Relaxed structures from a DFT study of Sn on Zn's site near the interface of amorphous Al2O3 on amorphous InGaZn4O7

They can include metastable forms and reference structures, such as a clean host or a free molecule. Learned potentials proposed many of the starting structures, and made any amorphous part.

A periodic cell (Al52Ga11In11O155SnZn43), relaxed in HSE06:
273
Lattice="11 0 0 0 11 0 0 0 25.5228" pbc="T T T"
Zn 0.538 1.3 0.027
O 5.636 3.772 0.193
O 8.587 7.722 0.194
Al 10.645 4.573 0.309
Zn 5.084 8.792 0.372
Ga 6.663 0.436 0.451
Zn 10.6 7.862 0.472
In 7.555 5.781 0.606
O 7.003 9.661 0.566
O 3.241 9.058 0.708
Zn 3.648 3.96 0.765
O 3.163 5.956 1.328
O 5.869 7.189 1.29
Zn 8.708 2.188 1.355
O 3.897 1.601 1.471
O 10.514 1.496 1.733
O 6.957 1.191 2.084
O 7.903 3.817 2.07
O 10.921 4.482 2.079
In 7.756 8.411 2.119
O 0.718 7.684 2.173
In 5.929 3.022 2.27
Zn 1.355 5.856 2.262
Zn 2.308 8.844 2.397
O 8.303 6.441 2.512
O 4.234 4.152 2.675
Sn 4.668 6.342 2.69
Zn 10.689 10.861 2.73
Ga 3.061 0.905 2.927
O 9.508 9.326 2.979
O 1.671 10.634 2.973
Zn 0.346 2.8 3.104
In 8.915 4.803 3.644
O 3.717 8.029 3.557
Zn 10.577 7.791 3.727
O 6.941 9.515 3.666
O 2.15 2.328 3.777
O 4.431 0.099 3.859
Zn 6.392 0.613 3.898
O 5.881 2.537 4.329
O 1.966 5.525 4.307
Zn 5.196 9.076 4.439
In 3.317 3.845 4.585
Ga 8.663 9.977 4.618
O 10.291 0.175 4.733
O 10.244 3.422 4.659
Zn 5.809 5.896 4.923
O 9.936 6.316 4.941
O 0.96 8.445 5.014
Zn 1.109 10.406 5
Zn 2.606 7.338 5.081
O 7.588 5.064 5.317
O 7.704 0.348 5.425
In 0.412 4.901 5.65
Zn 4.232 0.557 5.726
O 6.478 7.457 5.786
O 9.053 8.642 5.809
O 4.651 4.631 5.935
Zn 9.437 1.5 5.955
Ga 8.228 6.885 5.966
O 2.386 0.215 6.197
In 6.523 3.265 6.159
O 4.985 9.777 6.226
O 1.816 3.599 6.601
O 3.308 7.684 6.841
In 10.816 8.036 6.763
Zn 6.578 10.81 6.932
O 5.371 1.492 7.009
Zn 1.506 1.672 6.998
O 8.229 2.465 7.154
Zn 5.407 8.183 7.309
O 0.601 6.16 7.378
Zn 2.868 9.588 7.407
O 10.713 1.447 7.607
O 8.869 6.965 7.778
O 0.898 9.368 7.8
Zn 4.671 5.142 7.862
O 6.238 4.06 8.14
Zn 2.35 6.828 8.256
O 6.729 9.608 8.443
Ga 1.96 3.85 8.474
Zn 4.241 1.22 8.58
Zn 9.72 2.871 8.551
O 5.591 6.728 8.582
Zn 0.097 10.854 8.694
Zn 7.006 2.404 8.791
O 2.544 2.136 8.869
Zn 7.267 5.626 8.896
Zn 10.243 5.741 8.932
O 3.866 10.329 8.943
O 3.13 5.108 9.06
In 8.329 8.54 9.173
O 8.769 4.49 9.35
O 0.387 4.021 9.382
O 9.513 10.15 9.702
O 5.705 1.436 9.923
O 2.471 7.67 9.937
O 8.572 2.062 10.085
Zn 5.685 10.264 10.108
O 10.499 7.103 10.287
O 1.186 10.998 10.322
O 7.542 7.111 10.435
Zn 5.511 7.292 10.423
In 2.849 9.62 10.684
Ga 8.572 0.39 10.826
In 2.173 1.719 10.983
Ga 8.43 3.692 11.116
Ga 1.129 7.255 11.085
Zn 3.481 5.128 11.187
O 4.769 8.863 11.269
Ga 5.413 2.487 11.394
O 6.612 3.911 11.36
Zn 0.408 4.411 11.363
Zn 10.789 9.983 11.424
O 7.189 10.382 11.353
O 3.714 3.203 11.482
Zn 9.011 6.954 11.725
O 3.521 0.333 11.801
O 9.608 4.94 11.854
O 4.943 6.146 11.964
O 1.207 8.816 12.044
O 0.728 2.671 12.146
O 1.721 5.754 12.072
O 9.777 0.43 12.193
O 9.412 8.65 12.655
Zn 6.473 5.311 12.791
O 8.469 2.656 12.904
Zn 4.726 7.858 12.992
Zn 7.748 9.585 13.024
O 5.64 1.644 13.132
Ga 10.196 1.986 13.12
Al 4.125 0.543 13.411
O 8.004 6.238 13.633
Zn 0.031 8.572 13.695
Zn 9.676 5.294 13.808
O 3.012 7.542 13.906
Al 2.022 6.072 14.042
Ga 7.119 2.43 14.122
Zn 1.565 2.713 14.15
Zn 4.313 3.258 14.088
O 6.338 8.326 14.116
O 3.184 1.674 14.262
O 6.181 4.071 14.349
O 2.737 4.437 14.259
O 0.243 6.675 14.262
O 4.225 10 14.343
O 0.197 1.267 14.427
O 10.564 3.755 14.404
O 7.212 10.632 14.617
O 1.237 9.64 14.829
Al 7.564 7.32 14.985
Al 2.853 8.938 14.957
Al 5.784 9.765 15.26
Al 0.37 0.009 15.551
O 7.786 1.887 15.778
O 9.014 7.852 15.867
Al 8.122 0.182 15.986
O 4.356 5.691 16.036
O 1.848 6.017 16.022
O 9.717 10.44 15.966
Al 10.768 3.787 16.121
Al 5.894 4.77 16.066
Al 0.217 6.713 16.085
O 4.584 3.236 16.177
Al 2.975 4.428 16.165
O 1.499 3.256 16.278
O 6.835 6.365 16.255
O 5.332 0.17 16.563
O 10.103 5.435 16.596
O 3.168 8.448 16.609
O 6.313 8.889 16.709
O 7.385 4.149 16.976
Al 9.734 8.981 16.971
O 0.936 0.515 17.053
Al 4.837 1.777 17.137
O 0.333 8.209 17.073
O 9.849 2.874 17.238
Al 3.477 6.5 17.404
Al 1.622 1.983 17.535
Al 7.957 2.542 17.532
Al 8.516 5.389 17.518
O 7.733 10.987 17.726
Al 6.401 7.457 17.807
O 3.068 4.727 17.948
Al 1.916 8.694 17.856
O 3.285 1.531 17.976
Al 6.072 10.239 17.981
O 6.16 2.338 18.236
O 4.987 6.589 18.459
O 7.75 6.59 18.589
O 2.376 7.201 18.614
O 9.499 9.436 18.675
O 1.082 2.923 18.926
O 2.216 10.062 18.896
O 8.796 1.886 19.076
Al 10.187 3.079 19.087
O 9.144 4.568 19.067
O 6.014 8.817 19.096
Al 8.94 0.13 19.228
O 5.09 0.125 19.326
Al 3.329 0.363 19.319
Al 2.479 4.161 19.476
Al 5.693 3.083 19.749
O 3.891 3.086 20.122
O 6.418 4.675 20.059
O 1.126 5.274 20.07
Al 8.181 5.612 20.137
Al 5.171 5.921 20.081
Al 10.013 8.504 20.068
O 0.737 8.427 20.177
O 10.693 0.254 20.294
Al 2.003 6.947 20.317
O 9.356 6.979 20.451
Al 1.197 10.159 20.486
O 7.765 10.808 20.543
O 3.556 5.568 20.643
Al 5.04 8.626 20.552
Al 6.116 0.333 20.86
O 2.491 0.406 20.898
O 10.497 3.05 20.924
O 3.322 8.296 20.936
O 5.819 2.036 21.174
O 5.804 7.137 21.233
Al 0.547 4.359 21.43
O 9.503 9.168 21.643
O 5.288 9.977 21.627
Al 10.725 1.46 21.661
Al 4.175 2.617 21.876
O 8.36 5.525 21.991
O 2.172 3.757 22.058
O 1.812 6.65 22.117
Al 9.045 7.267 22.175
Al 8.418 10.483 22.212
O 0.945 10.052 22.426
O 9.221 1.126 22.512
Al 3.241 5.3 22.469
Al 2.286 0.335 22.74
Al 2.922 8.087 22.675
O 4.673 4.075 22.814
O 6.836 0.294 22.935
O 1.01 1.676 22.92
O 3.874 1.228 22.965
O 10.754 4.818 22.951
O 7.657 7.848 23.032
Al 5.981 7.185 23.094
Al 8.927 4.552 23.307
O 4.16 6.819 23.254
O 10.432 7.489 23.272
O 7.515 3.359 23.359
Al 10.595 9.291 23.403
O 3.316 9.763 23.402
Al 5.103 10.448 23.357
Al 7.867 1.648 23.508
Al 0.789 6.362 23.692
Al 1.645 3.341 23.817
O 8.944 9.927 23.887
Al 5.991 4.163 24.013
O 2.228 5.144 24.044
O 5.789 8.816 24.06
O 6.473 5.833 24.214
O 1.945 7.843 24.207
Al 7.731 8.82 24.555
O 2.987 2.861 24.886
Al 2.11 9.508 24.93
O 2.129 0.339 24.982
O 5.1 0.308 25.002
O 0.35 3.164 25.067
O 9.033 4.7 25.084
Zn 3.161 6.6 25.083
O 0.291 9.513 25.102
O 8.014 1.426 25.221
Al 3.63 1.286 25.256
O 0.319 6.119 25.44

A periodic cell (Al52Ga11In11O155SnZn43), relaxed in HSE06:
273
Lattice="11 0 0 0 11 0 0 0 25.5228" pbc="T T T"
Zn 0.58 1.283 0.042
O 5.483 3.679 0.23
O 8.691 7.793 0.198
Al 10.678 4.551 0.342
Zn 5.162 8.925 0.399
Ga 6.7 0.529 0.464
Zn 10.701 7.819 0.52
O 7.114 9.772 0.547
Zn 3.435 3.666 0.708
In 7.713 5.909 0.652
O 3.309 9.214 0.808
O 3.661 1.692 1.397
Zn 8.759 2.26 1.35
O 6.094 7.374 1.385
O 10.541 1.506 1.738
Sn 4.316 6.464 1.921
O 7.978 3.928 2.018
O 6.913 1.354 2.081
O 10.801 4.434 2.132
In 7.837 8.493 2.111
O 2.936 4.699 2.203
O 0.844 7.579 2.214
In 6.009 3.287 2.257
Zn 1.282 5.714 2.486
O 8.592 6.56 2.542
Zn 2.348 8.854 2.47
Zn 10.704 10.888 2.748
Ga 3.015 0.919 2.922
O 9.567 9.355 3.003
O 1.656 10.62 3.013
O 5.326 5.178 3.058
Zn 0.374 2.787 3.158
O 3.836 7.767 3.485
In 8.989 4.835 3.648
O 6.977 9.602 3.618
Zn 10.557 7.754 3.677
O 4.388 0.05 3.76
Zn 6.281 0.62 3.794
O 2.181 2.354 3.807
O 5.469 2.675 4.195
In 3.432 3.98 4.273
Zn 5.342 8.883 4.408
O 1.889 5.536 4.485
Ga 8.647 10.06 4.616
O 10.233 3.397 4.708
O 10.261 0.224 4.752
Zn 5.82 5.817 4.802
O 9.94 6.345 5.035
O 0.956 8.442 4.973
Zn 2.604 7.305 5.081
Zn 1.043 10.397 5.054
O 7.63 0.483 5.305
O 7.595 5.021 5.277
Zn 4.166 0.465 5.646
O 6.403 7.435 5.585
In 0.386 4.862 5.775
O 8.959 8.691 5.81
Zn 9.411 1.631 5.904
O 4.572 4.71 5.867
Ga 8.17 6.893 5.908
In 6.376 3.257 6.109
O 5.051 9.76 6.108
O 2.345 0.205 6.222
O 1.71 3.59 6.74
In 10.754 8.012 6.686
O 3.259 7.737 6.844
O 5.285 1.495 6.906
Zn 6.569 10.869 6.854
Zn 1.476 1.684 7.009
O 8.125 2.487 7.111
Zn 5.337 8.215 7.249
O 0.534 6.199 7.451
Zn 2.735 9.593 7.455
O 10.655 1.474 7.601
O 8.725 6.944 7.738
O 0.771 9.397 7.731
Zn 4.609 5.194 7.797
O 6.164 4.091 8.087
Zn 2.302 6.826 8.248
O 6.703 9.678 8.388
Zn 4.215 1.223 8.528
Zn 9.679 2.876 8.546
O 5.571 6.775 8.506
Ga 1.935 3.843 8.56
Zn 0.024 10.874 8.684
Zn 6.974 2.462 8.773
Zn 7.256 5.651 8.789
O 2.534 2.127 8.916
O 3.833 10.33 8.909
Zn 10.218 5.739 8.976
O 3.117 5.129 9.072
In 8.27 8.56 9.11
O 8.73 4.49 9.323
O 0.359 4.029 9.459
O 9.462 10.148 9.698
O 5.673 1.459 9.88
O 2.42 7.702 9.911
O 8.537 2.072 10.075
Zn 5.665 10.28 10.075
O 10.471 7.119 10.301
O 1.153 10.984 10.301
O 7.518 7.133 10.396
Zn 5.497 7.288 10.377
In 2.831 9.627 10.677
Ga 8.537 0.399 10.817
In 2.147 1.704 10.993
Ga 8.409 3.702 11.107
Ga 1.109 7.26 11.088
Zn 3.477 5.126 11.186
O 4.753 8.862 11.229
Ga 5.391 2.482 11.378
O 6.593 3.904 11.359
Zn 0.394 4.416 11.416
Zn 10.752 9.96 11.403
O 7.141 10.417 11.359
O 3.698 3.203 11.503
Zn 8.972 6.978 11.706
O 3.508 0.329 11.797
O 9.577 4.952 11.846
O 4.942 6.157 11.937
O 1.19 8.821 12.047
O 1.717 5.766 12.078
O 9.759 0.429 12.171
O 0.719 2.663 12.164
O 9.394 8.661 12.656
Zn 6.46 5.313 12.783
O 8.467 2.661 12.907
Zn 4.722 7.869 12.964
Zn 7.727 9.595 13.012
O 5.631 1.645 13.125
Ga 10.184 1.969 13.112
Al 4.117 0.548 13.407
O 7.991 6.249 13.629
Zn 0.018 8.582 13.698
Zn 9.664 5.31 13.804
O 3.018 7.548 13.903
Al 2.027 6.08 14.044
Ga 7.114 2.428 14.119
Zn 4.307 3.258 14.078
O 6.324 8.328 14.111
Zn 1.554 2.723 14.152
O 3.17 1.677 14.257
O 6.18 4.073 14.347
O 2.746 4.447 14.265
O 0.251 6.689 14.273
O 4.222 10.009 14.337
O 0.171 1.283 14.442
O 10.583 3.79 14.399
O 7.211 10.626 14.621
O 1.235 9.652 14.827
Al 7.556 7.33 14.984
Al 2.851 8.947 14.953
Al 5.776 9.764 15.258
Al 0.375 0.021 15.558
O 7.789 1.881 15.778
O 9.001 7.872 15.866
Al 8.126 0.175 15.987
O 1.862 6.014 16.034
O 9.727 10.447 15.979
Al 10.782 3.804 16.116
Al 5.904 4.765 16.066
O 4.369 5.69 16.055
Al 0.237 6.713 16.092
O 4.592 3.232 16.176
Al 2.985 4.429 16.174
O 1.51 3.264 16.285
O 6.853 6.361 16.263
O 5.335 0.168 16.565
O 10.109 5.448 16.601
O 3.175 8.464 16.603
O 6.293 8.877 16.707
O 7.394 4.148 16.975
Al 9.744 8.98 16.971
O 0.953 0.528 17.056
Al 4.848 1.776 17.142
O 0.344 8.208 17.077
O 9.863 2.885 17.227
Al 3.501 6.484 17.434
Al 1.639 1.994 17.544
Al 7.976 2.546 17.522
Al 8.52 5.395 17.515
O 7.74 10.96 17.727
Al 6.419 7.454 17.814
Al 1.935 8.696 17.851
O 3.3 1.534 17.991
O 3.089 4.714 17.969
Al 6.074 10.226 17.974
O 6.18 2.33 18.236
O 5.014 6.582 18.481
O 7.77 6.593 18.601
O 2.409 7.214 18.626
O 9.521 9.423 18.682
O 1.099 2.928 18.941
O 2.221 10.059 18.903
O 8.822 1.871 19.055
Al 10.202 3.082 19.072
O 9.152 4.562 19.059
O 6.045 8.813 19.103
Al 8.957 0.116 19.218
O 5.099 0.114 19.326
Al 3.337 0.357 19.329
Al 2.518 4.161 19.518
Al 5.733 3.067 19.756
O 6.455 4.659 20.07
O 1.147 5.305 20.064
Al 8.206 5.604 20.146
Al 5.213 5.909 20.101
Al 10.034 8.482 20.07
O 3.937 3.052 20.161
O 0.759 8.416 20.196
O 10.707 0.244 20.305
Al 2.029 6.961 20.332
O 9.401 6.948 20.466
Al 1.212 10.148 20.5
O 3.594 5.539 20.643
Al 5.089 8.598 20.569
O 7.802 10.805 20.55
Al 6.146 0.303 20.83
O 2.508 0.383 20.913
O 10.492 3.074 20.909
O 3.372 8.268 20.957
O 5.898 2.009 21.176
O 5.874 7.118 21.25
Al 0.541 4.39 21.409
Al 10.733 1.482 21.633
O 9.511 9.136 21.644
O 5.354 9.951 21.633
Al 4.277 2.561 21.9
O 2.156 3.789 22.021
O 8.396 5.513 22.012
O 1.861 6.643 22.146
Al 9.095 7.259 22.193
Al 8.473 10.495 22.213
O 0.978 10.019 22.44
O 9.236 1.157 22.5
Al 3.277 5.262 22.461
Al 2.996 8.043 22.709
Al 2.297 0.304 22.759
O 4.715 4.039 22.829
O 3.963 1.124 22.933
O 1.018 1.675 22.877
O 6.883 0.275 22.985
O 10.799 4.77 22.983
Al 6.041 7.162 23.139
O 7.721 7.805 23.102
O 4.234 6.762 23.227
Al 8.95 4.543 23.331
O 10.503 7.465 23.281
O 7.511 3.37 23.412
Al 10.655 9.263 23.434
O 3.373 9.709 23.427
Al 5.145 10.445 23.354
Al 7.891 1.658 23.513
Al 1.6 3.32 23.741
Al 0.864 6.348 23.738
O 9.026 9.943 23.879
Al 5.981 4.154 24.093
O 2.287 5.111 24.065
O 5.843 8.815 24.084
O 6.485 5.817 24.331
O 2.072 7.772 24.293
Al 7.792 8.869 24.566
O 3.002 2.758 24.651
O 2.119 0.298 24.878
O 5.121 0.292 25.049
Al 2.184 9.459 24.964
O 0.41 3.151 25.107
O 9.08 4.716 25.096
Zn 3.315 6.458 25.09
O 0.367 9.445 25.129
Al 3.621 1.228 25.176
O 8.073 1.478 25.232
O 0.38 6.078 25.473

A periodic cell (Al52Ga11In11O155SnZn43, charge -1, net moment 1 μB), relaxed in HSE06:
273
Lattice="11 0 0 0 11 0 0 0 25.5228" pbc="T T T"
Zn 0.546 1.304 0.033
O 5.609 3.724 0.182
O 8.594 7.722 0.195
Al 10.639 4.572 0.307
Ga 6.654 0.432 0.447
Zn 5.083 8.776 0.381
Zn 10.608 7.85 0.487
In 7.561 5.779 0.614
O 7.001 9.655 0.562
O 3.241 9.06 0.702
Zn 3.63 3.891 0.808
Zn 8.704 2.182 1.348
O 3.163 5.928 1.336
O 5.868 7.18 1.284
O 3.861 1.599 1.43
O 10.507 1.481 1.712
O 7.902 3.836 2.03
O 6.957 1.193 2.069
O 10.918 4.474 2.071
In 7.765 8.415 2.128
O 0.736 7.668 2.163
In 5.943 3.031 2.283
Zn 1.362 5.833 2.307
Zn 2.323 8.835 2.404
O 8.299 6.444 2.511
O 4.226 4.118 2.702
Sn 4.67 6.325 2.692
Zn 10.696 10.856 2.728
Ga 3.063 0.91 2.912
O 9.521 9.313 2.991
O 1.68 10.626 2.951
Zn 0.33 2.788 3.108
In 8.903 4.798 3.643
O 3.735 8.025 3.557
Zn 10.598 7.778 3.719
O 6.961 9.528 3.671
O 4.448 0.12 3.837
O 2.133 2.316 3.763
Zn 6.423 0.608 3.898
O 5.974 2.533 4.323
O 1.947 5.53 4.318
Zn 5.228 9.055 4.456
In 3.277 3.839 4.628
Ga 8.696 9.979 4.643
O 10.311 0.176 4.725
O 10.209 3.391 4.658
Zn 5.807 5.893 4.922
O 9.922 6.332 4.929
O 0.98 8.462 4.997
Zn 1.136 10.427 4.981
Zn 2.614 7.332 5.084
O 7.585 5.074 5.316
O 7.732 0.353 5.433
Zn 4.249 0.582 5.702
In 0.379 4.892 5.676
O 6.476 7.482 5.749
Zn 9.459 1.553 5.92
O 4.667 4.632 5.936
O 9.056 8.662 5.875
Ga 8.23 6.892 5.958
O 2.407 0.223 6.189
In 6.539 3.275 6.165
O 4.992 9.796 6.225
O 1.849 3.605 6.599
O 3.324 7.689 6.84
In 10.858 8.069 6.752
Zn 6.594 10.83 6.931
O 5.383 1.505 7.003
Zn 1.52 1.68 6.988
O 8.24 2.469 7.164
Zn 5.417 8.192 7.3
O 0.601 6.193 7.394
Zn 2.903 9.607 7.392
O 10.729 1.454 7.6
O 8.79 6.904 7.789
O 0.939 9.38 7.82
Zn 4.684 5.151 7.862
O 6.253 4.074 8.15
Zn 2.36 6.84 8.259
O 6.736 9.624 8.443
Zn 9.734 2.883 8.538
Ga 1.977 3.857 8.477
Zn 4.255 1.231 8.569
O 5.596 6.745 8.575
Zn 0.106 10.865 8.686
Zn 7.023 2.415 8.794
Zn 7.301 5.651 8.848
O 2.565 2.147 8.892
Zn 10.255 5.742 8.919
O 3.884 10.341 8.949
O 3.148 5.113 9.076
In 8.338 8.536 9.136
O 0.408 4.027 9.397
O 8.783 4.491 9.364
O 9.52 10.147 9.705
O 5.712 1.45 9.924
O 2.492 7.668 9.951
O 8.59 2.064 10.094
Zn 5.695 10.269 10.104
O 1.19 0.003 10.327
O 10.509 7.104 10.285
O 7.548 7.135 10.44
Zn 5.526 7.299 10.417
In 2.856 9.628 10.675
Ga 8.577 0.389 10.82
In 2.18 1.728 10.985
Ga 8.442 3.702 11.111
Ga 1.138 7.254 11.083
Zn 3.492 5.137 11.168
O 4.774 8.87 11.271
Ga 5.425 2.487 11.398
O 6.627 3.906 11.381
Zn 0.415 4.416 11.364
Zn 10.793 9.976 11.405
O 7.179 10.414 11.371
O 3.732 3.215 11.54
Zn 9.021 6.961 11.707
O 3.519 0.338 11.81
O 9.616 4.95 11.864
O 4.95 6.151 11.963
O 1.206 8.815 12.046
O 1.727 5.76 12.087
O 9.777 0.412 12.199
O 0.73 2.671 12.156
O 9.408 8.642 12.669
Zn 6.482 5.319 12.785
O 8.483 2.662 12.921
Zn 4.724 7.86 12.982
Zn 7.749 9.588 13.019
O 5.644 1.643 13.144
Ga 10.199 1.97 13.108
Al 4.123 0.553 13.418
O 8.003 6.235 13.649
Zn 0.034 8.578 13.689
Zn 9.68 5.305 13.809
O 3.016 7.548 13.914
Zn 4.303 3.273 14.039
Al 2.024 6.079 14.034
Ga 7.121 2.436 14.122
Zn 1.558 2.726 14.148
O 6.329 8.324 14.122
O 3.179 1.684 14.271
O 6.177 4.074 14.347
O 2.737 4.447 14.271
O 0.253 6.688 14.28
O 4.221 10.01 14.348
O 0.182 1.285 14.445
O 10.592 3.786 14.412
O 7.213 10.622 14.624
O 1.236 9.652 14.828
Al 7.557 7.323 14.987
Al 2.851 8.948 14.957
Al 5.779 9.763 15.258
Al 0.369 0.017 15.553
O 7.781 1.885 15.784
O 8.992 7.865 15.881
Al 8.12 0.18 15.988
O 4.361 5.695 16.041
O 1.863 6.024 16.043
O 9.719 10.448 15.973
Al 10.777 3.8 16.126
Al 5.892 4.766 16.059
Al 0.234 6.715 16.097
O 4.584 3.239 16.172
Al 2.987 4.421 16.165
O 1.505 3.261 16.288
O 6.841 6.362 16.265
O 5.33 0.173 16.565
O 10.106 5.449 16.61
O 3.162 8.462 16.61
O 6.285 8.885 16.714
O 7.383 4.149 16.97
Al 9.732 8.986 16.97
O 0.941 0.515 17.058
Al 4.835 1.781 17.13
O 0.332 8.217 17.074
O 9.852 2.881 17.232
Al 3.463 6.499 17.398
Al 1.624 1.985 17.537
Al 7.957 2.549 17.527
Al 8.503 5.402 17.508
O 7.729 10.971 17.726
Al 6.391 7.458 17.809
Al 1.915 8.704 17.856
O 3.287 1.531 17.978
O 3.075 4.723 17.953
Al 6.063 10.237 17.982
O 6.158 2.337 18.235
O 4.974 6.598 18.463
O 7.737 6.59 18.597
O 2.368 7.206 18.61
O 9.499 9.433 18.676
O 1.08 2.921 18.929
O 2.215 10.066 18.904
O 8.795 1.88 19.063
Al 10.183 3.08 19.077
O 9.131 4.564 19.058
O 6.018 8.817 19.101
Al 8.933 0.124 19.222
O 5.086 0.122 19.332
Al 3.328 0.368 19.327
Al 2.48 4.162 19.48
Al 5.685 3.074 19.749
O 3.885 3.074 20.122
O 6.408 4.666 20.053
O 1.119 5.277 20.058
Al 8.175 5.607 20.133
Al 5.165 5.915 20.078
Al 10.012 8.497 20.065
O 0.735 8.43 20.178
O 10.689 0.255 20.291
Al 1.998 6.949 20.313
O 9.363 6.968 20.445
Al 1.193 10.162 20.493
O 7.761 10.809 20.538
O 3.55 5.557 20.637
Al 5.04 8.615 20.552
Al 6.113 0.326 20.869
O 2.49 0.404 20.908
O 10.482 3.052 20.912
O 3.323 8.284 20.933
O 5.81 2.029 21.176
O 5.803 7.125 21.232
Al 0.537 4.361 21.417
O 9.487 9.16 21.631
O 5.285 9.965 21.627
Al 10.714 1.464 21.653
Al 4.164 2.611 21.877
O 2.161 3.757 22.042
O 8.347 5.522 21.982
O 1.808 6.649 22.108
Al 9.039 7.263 22.168
Al 8.416 10.48 22.206
O 0.932 10.053 22.426
O 9.212 1.125 22.502
Al 3.235 5.293 22.466
Al 2.926 8.073 22.675
Al 2.269 0.334 22.759
O 4.664 4.068 22.808
O 6.831 0.286 22.921
O 0.996 1.683 22.902
O 10.742 4.819 22.933
O 3.861 1.232 22.978
O 7.655 7.833 23.039
Al 5.979 7.167 23.1
O 4.157 6.802 23.25
Al 8.915 4.551 23.301
O 10.43 7.489 23.255
O 7.505 3.354 23.35
Al 10.593 9.285 23.41
O 3.317 9.748 23.392
Al 5.103 10.418 23.36
Al 7.858 1.644 23.501
Al 0.78 6.359 23.683
Al 1.625 3.343 23.804
O 8.941 9.921 23.879
Al 5.976 4.148 24.021
O 2.211 5.139 24.027
O 5.786 8.799 24.06
O 6.466 5.816 24.219
O 1.948 7.831 24.203
Al 7.732 8.812 24.56
O 2.119 0.333 24.927
O 2.961 2.861 24.871
Al 2.11 9.496 24.927
O 5.096 0.293 24.989
O 0.331 3.163 25.05
O 9.03 4.704 25.07
Zn 3.137 6.568 25.095
O 0.292 9.498 25.099
Al 3.626 1.287 25.208
O 8.007 1.415 25.208
O 0.309 6.115 25.422
